Calculated properties

Q: What does r2SCAN meta-GGA give for sulvanite VCu3S4 (211) [#215] (remark: may be polar)?
A: The surface energy is 0.73 J/m².

Task: estimate the r2SCAN meta-GGA result for rhombohedral ScLu3S6 (01-12) [#146].
Answer: surface energy 0.65 J/m²

Q: What does r2SCAN+rVV10 give for tetragonal TaY4N5 (001) [#79]?
A: The surface energy is 1.34 J/m².

Task: estimate the r2SCAN meta-GGA result for orthorhombic Au3Ba6Sb (010) [#38].
Answer: surface energy 0.34 J/m²

Q: What does r2SCAN meta-GGA give for the (10-17) surface of KCd4As3 [R-3m] (remark: perhaps lowered by a distortion)?
A: The surface energy is 0.43 J/m².

Task: estimate the r2SCAN+rVV10 result for monoclinic Sn2Ba3S7 (10-1) [#14].
Answer: surface energy 0.58 J/m²

Q: What does r2SCAN meta-GGA give for cubic ordered Ga0.75Al0.25P (100) [#215]?
A: The surface energy is 1.24 J/m².

Task: estimate the r2SCAN meta-GGA result for tetragonal AgCu4 (100) [#87].
Answer: surface energy 1.46 J/m²

Task: estimate the r2SCAN meta-GGA result for the (110) surface of BaTm2O4 [Cmcm].
Answer: surface energy 1.06 J/m²

Task: estimate the r2SCAN meta-GGA result for orthorhombic PdNbB (210) [#62].
Answer: surface energy 2.29 J/m²

Task: estimate the r2SCAN meta-GGA result for hexagonal Sc2O2S (10-10) [#194].
Answer: surface energy 0.93 J/m²

Q: What does r2SCAN+rVV10 give for the (100) surface of CrCd4In7Sn4As16 [I-4]?
A: The surface energy is 0.71 J/m².